Simulation summary

With HSE06 hybrid DFT, we obtain for Co2Au10In3Sn (Cm) (remark: doubtful: it includes the strain energy of another functional's geometry) an energy of mixing from CoAu5In2 and CoAu5Sn2 in the Pm structure of -10.06 meV/atom.